DFT results

ωB97M-V//ωB97X-D3(BJ) run on gaseous LaCp2, name: bis(cyclopentadienyl)lanthanum (remark: not checked against measurements; a ground state's spin is unsure; spin-contaminated; not a one-electron transition, so may not be a spectrum's first strong band) finished: anion vertical detachment energy = 0.36 eV
r2SCAN meta-GGA run on low-density amorphous InGaZnO4 (5.53 g/cm³), In atom (neighbours O at 2.06, 2.08, 2.17 and 2.25 Å; H at 1.88 Å; nearest metal In at 3.09 Å; 1.88 Å from the defect) at an O vacancy holding one H (charge +1; as H on metal; the missing O was bonded to 2 In and 1 Ga; nearest metals In at 2.0 Å, In at 2.2 Å, Ga at 2.9 Å, Ga at 3.1 Å and Zn at 3.2 Å) (remark: such values missed their lab check, which had only other elements; a learned potential made the glass) finished: quadrupole coupling C_Q of ¹¹⁵In = 194 MHz, field-gradient asymmetry η = 0.78
ωB97X-D3(BJ) run on gaseous Ge(SH)3⁻, singlet, anion of: tris(sulfanyl)germanium finished: zero-point energy = 0.755 eV, lowest harmonic wavenumber = 116 cm-1, highest harmonic wavenumber = 2744 cm-1
HISS run on O interstitial in 2:1:2 (In:Ga:Zn) amorphous In-Ga-Zn oxide, local structure when q = 0: peroxide unit, O–Zn/O–In = 2.00/2.14 Å for one O and 1.93/2.27 Å for the other, E_C − E_F = 0, energy referred to ½O2 (remark: a learned potential made the glass; not checked against measurements, and a related check on crystals missed; a single hole may be bound too weakly; one site in one model) finished: formation energy (charge -1) = 0.07 eV
r2SCAN meta-GGA run on substitutional Cl on Al sites at the Σ3 (111)[1-10] STGB in CsCl-structured RuAl, 3.24 solutes per nm² of boundary finished: shortest Cl-Ru distance = 2.31 Å, shortest Cl-Al distance = 2.86 Å, Bader charge of the Cl solute = -0.52 e, expansion normal to the boundary, relative to the clean one = 0.05 Å
RPBE run on pseudomorphic vanadium on platinum (100) (remark: the same calculation in r2SCAN+rVV10 missed its lab check on wetting; a layer relaxed to another structure in this method) finished: energy per atom to add monolayer 2 from the unstrained bulk metal = -0.11 eV, energy per atom to add monolayer 3 from the unstrained bulk metal = 0.04 eV
r²SCAN-D4//ωB97X-D3(BJ) run on dissociative electron attachment to gas-phase PtBr2(CO)2 producing PtBr2(CO)⁻ and CO (remark: not checked against measurements) finished: thermochemical threshold energy at 0 K = -1.29 eV
r2SCAN meta-GGA run on ZnS (zinc monosulfide) in F-43m, #216, perfect 60° dislocation, Burgers vector 1/2⟨110⟩, line along ⟨110⟩, glide plane (111), core structure: glide set, with a 5/7 ring and a single period, dipole array with cores 19 Å apart (remark: the same calculation in HSE06 missed its lab check) finished: highest filled level above the bulk valence band (over both cores, with a bulk gap of 2.71 eV) = 1.32 eV, lowest empty level above the bulk valence band (over both cores, with a bulk gap of 2.71 eV) = 1.93 eV
r²SCAN+rVV10 run on P42/nmc-phase ZrO2 whose cation sites are 6.25% Gd and whose O sites are 1.56% vacant, the vacancies compensating the dopant, ε_xx = ε_yy = +1% referred to the polar phase's (001) plane, this phase's own lowest-energy orientation, one SQS realization, Zr30Gd2O63 finished: mean Born effective charge of Gd = 4.05 e, mean Born effective charge of Zr = 5.38 e, mean Born effective charge of O = -2.69 e
PBEsol ΔSCF on r²SCAN geometries run on a-HfO2 and a-SiO2 between two TiN(001) electrodes (+1.7 O/nm²), O atom (bonded to 1 H at 0.99 Å, 1 Si at 1.67 Å and 1 Ti at 2.19 Å; bonded to the added H; 2.1 Å into the amorphous SiO2 from the electrode's outer plane) at interstitial H (2.3 Å into the amorphous SiO2 from the electrode's outer plane) in a stack (remark: atoms' shifts narrowly missed their lab check; one small model of the interface) finished: core-level O 1s binding-energy shift (relative to the same atom without the defect) = 2.45 eV, initial-state part of the O 1s shift (relative to the same atom without the defect) = 1.34 eV, final-state (screening) part of the O 1s shift (relative to the same atom without the defect) = 1.11 eV
transition-state theory on rev-vdW-DF2//r²SCAN+rVV10 run on fluorinated In2O3(111) surface of the bixbyite phase at a F coverage of 3.4 nm⁻², ligand transfer F* + SiHCl(CH3)2 → H* + SiFCl(CH3)2, which hands H to a top In atom (originally bonded to 3 O and 3 F), lateral cell area of 1.78 nm² (remark: r2SCAN+rVV10 missed its lab check on barriers) finished: log10 of the rate of crossing the barrier in s⁻¹ (from the gas at 1 Torr, per free site, 150 °C) = -6.2, log10 of the rate of crossing the barrier in s⁻¹ (from the gas at 1 Torr, per free site, 250 °C) = -5.0, log10 of the rate of crossing the barrier in s⁻¹ (from the gas at 1 Torr, per free site, 350 °C) = -4.1, log10 of the rate constant of crossing the barrier in s⁻¹ (from the adsorbed state, 150 °C) = 2.2, log10 of the rate constant of crossing the barrier in s⁻¹ (from the adsorbed state, 250 °C) = 4.1, log10 of the rate constant of crossing the barrier in s⁻¹ (from the adsorbed state, 350 °C) = 5.5
r²SCAN+rVV10 run on hydrogen-passivated silicon (110) surface outside the reaction site, reaction Si2H6(g) → SiH3* + SiH3* (dissociative adsorption) at two bonded surface atoms (bare Ge and bare Ge), 1.25 nm² slab cell finished: Si-Ge distance at the transition state (a bond that the reaction forms, shorter of two) = 2.57 Å, Si-Ge distance at the transition state (a bond that the reaction forms, longer of two) = 2.61 Å, Si-Si distance at the transition state (a bond that the reaction breaks) = 2.54 Å, lower bound on the transition state's imaginary frequency = 181 cm-1
detailed balance with unit sticking on optB88-vdW//rev-vdW-DF2 run on AlH2(iPr-amd) adsorbed on Al/Ni-terminated NiAl(110), iPr-amd: N,N'-diisopropylacetamidinate (remark: the same calculation in rev-vdW-DF2 missed its lab check on binding energies) finished: log10 of the desorption rate constant in s⁻¹ (200 °C) = -4.9, log10 of the desorption rate constant in s⁻¹ (300 °C) = -0.9, log10 of the desorption rate constant in s⁻¹ (400 °C) = 1.9
HSE06 on r²SCAN+rVV10 geometries run on 5-layer stack of WS2 in AbA BaB CbC BaB AbA stacking, stacking sequence read from the bottom up, capital letters denote anions (remark: not checked against measurements) finished: conduction band minimum relative to the vacuum above (at K) = -3.853 eV, share of the conduction band minimum on layer 1 from the bottom = 0.00 %, share of the conduction band minimum on layer 2 from the bottom = 0.00 %, share of the conduction band minimum on layer 3 from the bottom = 100 %, share of the conduction band minimum on layer 4 from the bottom = 0.00 %, share of the conduction band minimum on layer 5 from the bottom = 0.00 %
optB88-vdW//rev-vdW-DF2 run on CN on Al-terminated γ-TiAl(110) (remark: the same calculation in rev-vdW-DF2 missed its lab check) finished: formation energy (against CH4(g), NH3(g) and H2(g)) = 1.20 eV
B2GP-PLYP-D3(BJ)//ωB97X-D3(BJ) run on cleavage of the IrF–H bond in gas-phase IrHF (remark: not checked against measurements; includes a large, rough spin-orbit shift; a ground state's spin is unsure) finished: bond dissociation energy at 0 K = 2.82 eV
HSE06 on r²SCAN geometries run on a-In-Zn-O (cation ratio In:Zn = 1:3), Zn atom (bonded to 4 O at 1.92 to 2.05 Å), quenched structure 1, no defects (remark: such values missed their lab check; a learned potential made the glass) finished: quadrupole coupling C_Q of ⁶⁷Zn = 17.6 MHz
r2SCAN meta-GGA run on 4H-SiC (P63mc) with Sb on 0.781% of the Si sites (3.8×10²⁰ cm⁻³), periodic array of neutral dopants, site beside 4 C (hexagonal), at the undoped r2SCAN lattice, site symmetry 3m (remark: not checked against measurements; another form is close in energy, and other methods may prefer it) finished: change from spin-orbit coupling in the Fermi level's depth in the band (undoped host with as many electrons in rigid bands) = 0.000 eV
DFT-LDA run on single SnSe sheet adopting the SnS crystal structure, under +2% biaxial strain, relaxed from a polar initial structure (remark: not checked against measurements) finished: valence band maximum relative to the vacuum above = -4.571 eV, conduction band minimum relative to the vacuum above = -3.794 eV
HSE06 ΔSCF on r²SCAN+rVV10 geometries run on Si(111) with a full monolayer of H, one bound to each top Si atom, surface Si atom (bonded to H and 3 Si, and to Mo of the adsorbate; level with the adsorbate-free surface's top heavy atom) beside reacted MoO2Cl2 (split into Cl2MoO (on H and Si) and O (on Si)), at a coverage of 0.87/nm² (remark: its lab check passed, but had no case like this; other products may be lower) finished: core-level Si 2p3/2 binding energy (from the vacuum level of the adsorbate-free surface, calibrated to one measured line) = 104.22 eV, core-level Si 2p3/2 binding-energy shift (relative to the substrate's own line) = 0.15 eV
r²SCAN-D4//ωB97X-D3(BJ) run on the gas-phase dissociation SiF2BrI → SiF2I + Br (remark: not checked against measurements) finished: bond dissociation energy at 0 K = 3.94 eV
HSE06 ΔSCF on r²SCAN+rVV10 geometries run on amorphous SiO2 surface at a coverage of 4.1 OH per nm², C atom (in C7H9O2Si; bonded to 2 C and Si) of the adsorbed product of the step O-SiPh(OMe)2* + H2O → O-SiPh(OH)(OMe)* + MeOH (earlier: SiPh(OMe)3 binds at O-H and loses OMe as MeOH), at a coverage of 0.69/nm² (remark: its lab check passed, but had no case like this; one small patch, and a learned potential made the glass; the surface is metastable, as it has a lower form; the product may have lower forms) finished: core-level C 1s binding energy (from the vacuum level of the adsorbate-free surface, calibrated to one measured line) = 289.67 eV
HSE06 on r²SCAN geometries run on amorphous In-Ga-Zn oxide (In:Ga:Zn = 1:4:1), O atom (bonded to 3 Ga at 1.86 to 1.92 Å), defect-free, quenched sample 2 (remark: such values missed their lab check; a learned potential made the glass) finished: quadrupole coupling C_Q of ¹⁷O = 5.73 MHz
r2SCAN meta-GGA run on zinc blende Al0.75Sc0.25N doped with Hf on 12.5% of cation sites, charge-compensated by cation vacancies on 4.17% of cation sites, stress-free, Al28Sc12Hf6N48 SQS supercell, one configuration (remark: not checked against measurements) finished: lattice constant a = 4.585 Å
HSE06 hybrid DFT run on orthorhombic Pca2_1 HfO2 with Y and Si on 12.5% and 6.25% of the cation sites and compensating V_O on 3.12% of the O sites, at zero stress, single quasirandom Hf26Y4Si2O62 supercell without domain walls, tensor axes: 1 long axis, 3 along P (P = 0 in fluorite) (remark: not checked against measurements; the polar phase is strongly distorted; functionals disagree widely) finished: piezoelectric constant d33 = -2.1 pm/V, piezoelectric constant d33,f of a clamped film (along c) = -4.34 pm/V
rev-vdW-DF2//r²SCAN+rVV10 run on hydroxylated (010) surface of β-Ga2O3 with terminal and bridging OH densities of 5.8 and 5.8 nm⁻², respectively, reaction O-GaMe2* + O3 → O-GaMe(OOOMe)* (oxidant's insertion; following O-H* + GaMe3 → O-GaMe2* + CH4; the grafted Ga is bonded to one O and one OH of the surface), 1.37 nm² slab cell (remark: not checked against measurements; an electron probably moves on adsorption; the surface has already gained unpaired spins) finished: adsorption energy before reaction (negative if bound) = -0.30 eV
transition-state theory with Eckart tunneling on CCSD(T)//ωB97X-D3(BJ) run on the gas-phase addition RuO4 + H2O → RuO3(OH)2 (remark: not checked against measurements; may be far slower at low pressure; its basis overbinds saddles with such heavy atoms, so the barrier is probably too low) finished: log10 of the rate constant in cm³ molecule⁻¹ s⁻¹ (100 °C, high-pressure limit) = -30.6, log10 of the rate constant in cm³ molecule⁻¹ s⁻¹ (200 °C, high-pressure limit) = -26.9, log10 of the rate constant in cm³ molecule⁻¹ s⁻¹ (300 °C, high-pressure limit) = -24.3, log10 of the rate constant in cm³ molecule⁻¹ s⁻¹ (400 °C, high-pressure limit) = -22.6
r²SCAN+rVV10 run on H-covered InP(001), 2×2 reconstructed, reaction Zn(C2H5)2(g) + H* → ZnC2H5* + C2H6(g) (exchange with a surface group; the molecule's C atom bonds to the surface group's H atom, and the rest of the molecule stays on the surface) at a surface P atom, one H per dimer, 1.39 nm² cell (remark: not checked against measurements) finished: adsorption energy before reaction (negative if bound) = -0.80 eV, reaction energy (from the separated reactants to the separated products) = -1.36 eV, reaction energy (from the separated reactants to the adsorbed products, before desorption) = -1.65 eV, desorption energy of the gaseous product = 0.29 eV
transition-state theory with Eckart tunneling on ωB97M-V//ωB97X-D3(BJ) run on bimolecular gas-phase abstraction step H + InF3 → InF2 + HF (remark: overstated, as the saddle lies below the reactants) finished: log10 of the reaction probability per collision (100 °C, high-pressure limit) = -2.0, log10 of the reaction probability per collision (200 °C, high-pressure limit) = -2.0, log10 of the reaction probability per collision (300 °C, high-pressure limit) = -1.9, log10 of the reaction probability per collision (400 °C, high-pressure limit) = -1.9
rev-vdW-DF2 run on elementary step CH3CH* + * → CH3* + CH* on Ru(10-11) (remark: this method missed its lab check) finished: activation barrier from the adsorbed reactant = 0.94 eV
PBE0-D3(BJ)//ωB97X-D3(BJ) run on gas-phase ion-pair dissociation e⁻ + RuO2I2 → RuOI2⁺ + O⁻ + e⁻ (remark: not checked against measurements) finished: thermochemical threshold energy at 0 K = 11.38 eV
r²SCAN+rVV10 run on polar orthorhombic (Pca21) HfO2 with Zr on 25% of the cation sites, stress-free, one quasi-random Hf24Zr8O64 cell (remark: not checked against measurements) finished: Hill bulk modulus = 226 GPa, Hill shear modulus = 119 GPa